First-principles data

Within PBE, Ba2AuSbS4 [Pmmm] (at 0.5 GPa) (remark: doubtful: it relaxed to a cell whose proportions differ from the given one's by over 8%) is found to have a DOS within ~0.2 eV of EF of 0.128 states/eV per atom.
Within r2SCAN+rVV10, ordered PbGe0.5Si2.5 [#8] (-1% uniaxial strain along [010]) is found to have a DOS within ~0.2 eV of EF of 0.071 states/eV per atom.